bare TiN(100), reaction RuCpEt(CO)2 → Ru(C5H5)Et(CO)* + CO* (RuCpEt(CO)2 = dicarbonyl(cyclopentadienyl)(ethyl)ruthenium) at a full inhibitor layer of aniline (bound by aniline → C6H6N* + ½ H2; 4.5 per nm²), less one molecule per cell,, 1.78 nm² cell by r2SCAN+rVV10 (remark: not checked against measurements; from a constrained structure, not a true saddle) → transition-state energy relative to the separated reactants 1.35 eV, transition-state energy relative to the adsorbed state 2.23 eV, shift of the transition-state energy by the inhibitor, inhibited less uninhibited surface, each at its best site 1.96 eV